{"formula": "Sn diffusion in fcc Rh (bulk)", "xc": "DFT-PBEsol", "remark": "the same calculation in r2SCAN missed its lab check", "energy difference between substitutional Sn and the most stable state of Sn there [eV]": 0.00, "excess energy of the Sn_Rh–V_Rh defect complex over the most favorable Sn state there [eV]": 1.69}